Simulation summary

crystal & symmetry & functional & remark & result \\
\hline
RbHgAsCl6 & P312 & r2SCAN+rVV10 & - & energy above hull 86 meV/atom; cohesive energy 2.53 eV/atom; density 3.45 g/cm³; formation energy with spin-orbit coupling -1.133 eV/atom \\
WOs3 & P63/mmc, #194 & DFT (r2SCAN) & - & volume 14.4 Å³/atom \\
V4CrSi3 & I4/mcm & DFT (r2SCAN) & - & nearest neighbours (Cr–Cr) 2.34 Å; nearest neighbours (Si–Si) 2.34 Å; nearest neighbours (Cr–Si) 2.46 Å; nearest neighbours (V–Si) 2.47 Å \\
MgCoF5 & P21/c, #14 & r2SCAN+U & - & field gradient Vzz (Mg) 1.61 ×10²¹ V/m²; field gradient's asymmetry (Mg) 0.77; quadrupole coupling size (Mg) 7.76 MHz; highest NQR line (Mg) 2.13 MHz; field gradient Vzz (Co) 20.5 ×10²¹ V/m²; field gradient's asymmetry (Co) 0.60 \\
NiIr4Ga5 & P4/mmm & DFT (r2SCAN) & metallic, and in good metals electrons carry most of the heat & bulk over shear modulus 4.47; longitudinal sound speed 4.53 km/s; transverse sound speed 1.88 km/s; mean sound speed 2.13 km/s; Debye temperature 266 K; minimum lattice thermal conductivity 0.81 W/(m K) \\
Rb2Cu2GeCl6 & C2/m & r2SCAN+rVV10 & - & distance to the next valence band 0.20 eV \\
Ba3RhC4 & C2/m & DFT (r2SCAN) & - & permittivity at 633 nm (ε1) 7.8; permittivity at 633 nm (ε2) 9.5 \\
NpSnCl6 & R-3, #148 & r2SCAN+U & - & magnetisation 0.14 T \\
BaLaCu2Ge2 & P-3m1, #164 & DFT (r2SCAN) & - & reflectance (450 nm) 32 %; reflectance (550 nm) 32 %; reflectance (633 nm) 53 %; reflectance (650 nm) 56 % \\
Tl5BiF8 & R-3m & r2SCAN shifted to the HSE06 gap & - & refractive index at 589 nm (across c) 1.83; refractive index at 589 nm (along c) 1.84 \\
InVSe2 & P-6m2, #187 & DFT (r2SCAN) & - & shear modulus 21.6 GPa; Young's modulus 55.4 GPa; Poisson ratio 0.28; density 5.95 g/cm³; hydrostatic bulk modulus 41.9 GPa; universal anisotropy index 3.3 \\
NiIr2S4 & Fd-3m, #227 & DFT (r2SCAN) & - & bulk modulus 94 GPa \\
LiYbAs & Pnma, #62 & DFT (r2SCAN) & - & bulk over shear modulus 1.27; longitudinal sound speed 3.69 km/s; transverse sound speed 2.28 km/s; mean sound speed 2.52 km/s; Debye temperature 277 K; minimum lattice thermal conductivity 0.63 W/(m K) \\
Ce5UN6 & C2/m & hybrid DFT (HSE06) & - & calculated band gap 0.00 eV \\
Sc6AlAs2 & P-62m, #189 & DFT (r2SCAN) & - & mean Bader charge (Sc) 1.22 e; mean Bader charge (Al) -2.85 e; mean Bader charge (As) -2.22 e \\
Zr3Co2CuAl3 & P-62m, #189 & DFT (r2SCAN) & - & interband ε2 (0.5 eV) 22; interband ε2 (0.75 eV) 32; interband ε2 (1 eV) 44; interband ε2 (1.25 eV) 34; interband ε2 (1.5 eV) 39; interband ε2 (2 eV) 31 \\